Calculated properties

Ag2AlInSe4 (C2)
functional: r²SCANh
remark: doubtful: it includes the strain energy of another functional's geometry
energy of mixing from AgInSe2 and AgAlSe2 in the I-42d structure: 0.183 meV/atom

monoclinic ordered AgAl$_{0.25}$In$_{0.75}$Se$_{2}$ (C2)
functional: HSE06
energy of mixing from AgInSe2 and AgAlSe2 in the I-42d structure: 3.641 meV/atom